Calculated properties

## amorphous InGaZnO_x (In/Ga/Zn molar ratio 1/2/1), O atom (bonded to 1 In, 1 Ga and 1 Zn; 3.01 Å from the defect) at interstitial H (charge +1; as a hydroxyl; nearest metals Ga at 2.4 Å, Ga at 2.5 Å, Zn at 2.9 Å, In at 3.1 Å and Ga at 3.2 Å)
LAK on r2SCAN geometries results
remark: such values missed their lab check; a learned potential made the glass
nuclear quadrupole coupling constant C_Q of ¹⁷O: 3.62 MHz

## amorphous indium gallium oxide with an atomic In:Ga ratio of 1:5, O atom (bonded to 1 In and 2 Ga; 3.62 Å from the defect) at interstitial H (charge -1; as a hydroxyl; nearest metals Ga at 2.4 Å, Ga at 2.6 Å, Ga at 2.7 Å, Ga at 2.7 Å and Ga at 2.8 Å)
r2SCAN meta-GGA results
remark: such values missed their lab check; a learned potential made the glass; metals trap two of the electrons, and in HSE06 such forms are almost never as stable as charge +1
nuclear quadrupole coupling constant C_Q of ¹⁷O: 6.43 MHz
EFG asymmetry parameter η: 0.41

## amorphous indium zinc oxide with an atomic In:Zn ratio of 1:5, O atom (bonded to 1 In and 3 Zn at 1.99 to 2.15 Å), pristine structure from quench run 4
LAK on r2SCAN geometries results
remark: such values missed their lab check; a learned potential made the glass
nuclear quadrupole coupling constant C_Q of ¹⁷O: -1.72 MHz

## amorphous InGaZnO_x (In/Ga/Zn molar ratio 1/4/1), O atom (bonded to 2 Ga and 1 Zn; 3.19 Å from the defect) at an O vacancy (charge 0; the missing O was bonded to 3 Ga; nearest metals Ga at 1.4 Å, Ga at 1.7 Å, Ga at 2.4 Å, Ga at 3.5 Å and In at 3.6 Å)
LAK on r2SCAN geometries results
remark: such values missed their lab check; a learned potential made the glass
nuclear quadrupole coupling constant C_Q of ¹⁷O: -4.82 MHz

## amorphous gallium zinc oxide with an atomic Ga:Zn ratio of 2:1, O atom (bonded to 1 Ga and 2 Zn at 1.87 to 1.96 Å), pristine structure from quench run 8
LAK on r2SCAN geometries results
remark: such values missed their lab check; a learned potential made the glass; the sign means little, as η is near 1
nuclear quadrupole coupling constant C_Q of ¹⁷O: -3.59 MHz

## amorphous indium zinc oxide with an atomic In:Zn ratio of 1:1, O atom (bonded to 1 In and 3 Zn; 3.39 Å from the defect) at interstitial H (charge +1; as a hydroxyl; nearest metals In at 2.6 Å, Zn at 2.6 Å, In at 2.6 Å, In at 2.7 Å and In at 3.2 Å)
HSE06 on r2SCAN geometries results
remark: such values missed their lab check; a learned potential made the glass; the sign means little, as η is near 1
nuclear quadrupole coupling constant C_Q of ¹⁷O: -2.43 MHz

## amorphous indium gallium oxide with an atomic In:Ga ratio of 3:1, O atom (bonded to 2 In and 1 Ga; 2.73 Å from the defect) at two interstitial H from a split H2 (charge 0; as one H on metal and a hydroxyl; the metals nearest to either H are In at 1.9 Å, In at 2.4 Å, Ga at 2.4 Å, In at 2.5 Å and In at 2.9 Å)
HSE06 on r2SCAN geometries results
remark: such values missed their lab check; a learned potential made the glass
nuclear quadrupole coupling constant C_Q of ¹⁷O: 4.94 MHz

## amorphous InGaZnO_x (In/Ga/Zn molar ratio 5/1/6), O atom (bonded to 2 In and 2 Zn; 3.45 Å from the defect) at interstitial H (charge +1; as a hydroxyl; nearest metals Zn at 2.4 Å, Zn at 2.4 Å, In at 2.6 Å, Ga at 2.7 Å and In at 2.9 Å)
r2SCAN meta-GGA results
remark: such values missed their lab check; a learned potential made the glass
nuclear quadrupole coupling constant C_Q of ¹⁷O: 2.90 MHz
EFG asymmetry parameter η: 0.49

## amorphous InGaZnO_x (In/Ga/Zn molar ratio 3/2/1), O atom (bonded to 4 In; 3.73 Å from the defect) at interstitial H (charge +1; as a hydroxyl; nearest metals Zn at 2.3 Å, In at 2.4 Å, In at 2.6 Å, In at 2.7 Å and In at 3.5 Å)
r2SCAN meta-GGA results
remark: such values missed their lab check; a learned potential made the glass
nuclear quadrupole coupling constant C_Q of ¹⁷O: -1.58 MHz
EFG asymmetry parameter η: 0.72

## amorphous In-Ga oxide (In:Ga = 1:2), O atom (bonded to 2 In and 1 Ga; 3.51 Å from the defect) at an O vacancy (charge 0; the missing O was bonded to 2 In and 2 Ga; nearest metals In at 1.8 Å, Ga at 2.1 Å, Ga at 2.1 Å, In at 2.6 Å and Ga at 3.3 Å)
LAK on r2SCAN geometries results
remark: such values missed their lab check; a learned potential made the glass
nuclear quadrupole coupling constant C_Q of ¹⁷O: 4.99 MHz

## amorphous Ga-Zn oxide (Ga:Zn = 5:1), O atom (bonded to 2 Ga and 1 Zn; 2.70 Å from the defect) at interstitial H (charge -1; as H on metal; nearest metals Ga at 1.5 Å, Zn at 2.0 Å, Ga at 3.0 Å, Ga at 3.3 Å and Ga at 3.3 Å)
LAK on r2SCAN geometries results
remark: such values missed their lab check; a learned potential made the glass; usually not the lowest form at this charge; includes a lasting rearrangement of the glass
nuclear quadrupole coupling constant C_Q of ¹⁷O: 5.66 MHz

## amorphous InGaZnO_x (In/Ga/Zn molar ratio 1/3/6), O atom (bonded to 1 In, 1 Ga and 1 Zn; to 1 In, 1 Ga and 2 Zn without the defect; 2.28 Å from the defect) at an O vacancy holding one H (charge +1; as H on metal; the missing O was bonded to 1 In, 1 Ga and 2 Zn; nearest metals Zn at 1.9 Å, Zn at 2.0 Å, Ga at 2.4 Å, In at 2.4 Å and Zn at 2.9 Å)
HSE06 on r2SCAN geometries results
remark: such values missed their lab check; a learned potential made the glass
nuclear quadrupole coupling constant C_Q of ¹⁷O: 5.36 MHz

## amorphous gallium zinc oxide with an atomic Ga:Zn ratio of 1:5, O atom (bonded to 1 Ga and 2 Zn; 2.88 Å from the defect) at an O vacancy holding two H (charge +2; as one H on metal and a hydroxyl; the missing O was bonded to 1 Ga and 3 Zn; nearest metals Ga at 1.7 Å, Zn at 2.1 Å, Zn at 2.1 Å, Zn at 2.3 Å and Zn at 3.4 Å)
LAK on r2SCAN geometries results
remark: such values missed their lab check; a learned potential made the glass
nuclear quadrupole coupling constant C_Q of ¹⁷O: 3.45 MHz

## amorphous In-Ga-Zn oxide (In:Ga:Zn = 3:1:1), O atom (bonded to 3 In; 3.86 Å from the defect) at an O vacancy (charge +2; the missing O was bonded to 2 In and 2 Zn; nearest metals Zn at 2.1 Å, In at 2.2 Å, In at 2.4 Å, Zn at 3.1 Å and In at 3.8 Å)
r2SCAN meta-GGA results
remark: such values missed their lab check; a learned potential made the glass
nuclear quadrupole coupling constant C_Q of ¹⁷O: 3.86 MHz
EFG asymmetry parameter η: 0.38

## amorphous gallium zinc oxide with an atomic Ga:Zn ratio of 1:2, O atom (bonded to 1 Ga and 2 Zn at 1.81 to 1.98 Å) (the higher in coupling of 2 such), pristine structure from quench run 4
LAK on r2SCAN geometries results
remark: such values missed their lab check; a learned potential made the glass
nuclear quadrupole coupling constant C_Q of ¹⁷O: 4.75 MHz

## amorphous In-Ga oxide (In:Ga = 1:1), O atom (bonded to 2 In and 1 Ga; 2.77 Å from the defect) at an O vacancy holding one H (charge +1; as H on metal; the missing O was bonded to 1 In and 2 Ga; nearest metals Ga at 1.6 Å, In at 2.1 Å, Ga at 2.1 Å, In at 3.5 Å and Ga at 3.7 Å)
r2SCAN meta-GGA results
remark: such values missed their lab check; a learned potential made the glass
nuclear quadrupole coupling constant C_Q of ¹⁷O: 5.64 MHz
EFG asymmetry parameter η: 0.20

## amorphous In-Zn oxide (In:Zn = 2:1), O atom (bonded to 4 Zn at 1.92 to 1.99 Å), defect-free, quenched sample 3
LAK on r2SCAN geometries results
remark: such values missed their lab check; a learned potential made the glass; the sign means little, as η is near 1
nuclear quadrupole coupling constant C_Q of ¹⁷O: 1.05 MHz

## am-In2O3, O atom (bonded to 4 In; 3.73 Å from the defect) at an O vacancy holding one H (charge -1; as H on metal; the missing O was bonded to 3 In; nearest metals In at 1.7 Å, In at 1.9 Å, In at 2.2 Å, In at 3.3 Å and In at 3.7 Å)
r2SCAN meta-GGA results
remark: such values missed their lab check; a learned potential made the glass; the structure isn't a minimum in HSE06; it may ionize in a larger cell; metals trap two of the electrons, and in HSE06 such forms are almost never as stable as charge +1
nuclear quadrupole coupling constant C_Q of ¹⁷O: -1.33 MHz
EFG asymmetry parameter η: 0.68

## amorphous gallium zinc oxide with an atomic Ga:Zn ratio of 1:1, O atom (bonded to 1 Ga and 3 Zn; 3.31 Å from the defect) at interstitial H (charge -1; as a hydroxyl; nearest metals Zn at 2.2 Å, Ga at 2.5 Å, Zn at 2.5 Å, Zn at 2.7 Å and Ga at 3.0 Å)
HSE06 on r2SCAN geometries results
remark: such values missed their lab check; a learned potential made the glass; metals trap two of the electrons
nuclear quadrupole coupling constant C_Q of ¹⁷O: -3.00 MHz

## amorphous InGaZnO_x (In/Ga/Zn molar ratio 2/3/1), O atom (bonded to 2 Ga at 1.80 to 1.86 Å), pristine structure from quench run 4
LAK on r2SCAN geometries results
remark: such values missed their lab check; a learned potential made the glass
nuclear quadrupole coupling constant C_Q of ¹⁷O: -4.92 MHz

## amorphous In-Ga-Zn oxide (In:Ga:Zn = 2:1:3), O atom (bonded to 2 In and 2 Zn; 2.95 Å from the defect) at an O vacancy with two H 3.6 and 3.9 Å away (charge +2; as one H on metal and a hydroxyl; the missing O was bonded to 1 In and 3 Zn; the metals nearest to the vacant site are Zn at 1.7 Å, Zn at 2.2 Å, Zn at 2.2 Å, In at 2.5 Å and Zn at 3.0 Å)
HSE06 on r2SCAN geometries results
remark: such values missed their lab check; a learned potential made the glass
nuclear quadrupole coupling constant C_Q of ¹⁷O: 5.48 MHz

## amorphous InGaZnO_x (In/Ga/Zn molar ratio 3/1/2), O atom (bonded to 2 In and 2 Zn; 3.57 Å from the defect) at an O vacancy with one H 2.8 Å away (charge -1; as H on metal; the missing O was bonded to 2 In, 1 Ga and 1 Zn; the metals nearest to the vacant site are In at 1.5 Å, In at 2.1 Å, Zn at 2.2 Å, Ga at 2.2 Å and Ga at 3.4 Å)
r2SCAN meta-GGA results
remark: such values missed their lab check; a learned potential made the glass; metals trap two of the electrons, and in HSE06 such forms are almost never as stable as charge +1
nuclear quadrupole coupling constant C_Q of ¹⁷O: -3.01 MHz
EFG asymmetry parameter η: 0.71

## am-Ga2O3, O atom (bonded to 3 Ga; 3.65 Å from the defect) at an O vacancy holding one H (charge -1; as H on metal; the missing O was bonded to 3 Ga; nearest metals Ga at 1.4 Å, Ga at 1.5 Å, Ga at 2.6 Å, Ga at 2.8 Å and Ga at 3.4 Å)
LAK on r2SCAN geometries results
remark: such values missed their lab check; a learned potential made the glass; the structure isn't a minimum in HSE06; metals trap two of the electrons
nuclear quadrupole coupling constant C_Q of ¹⁷O: 6.12 MHz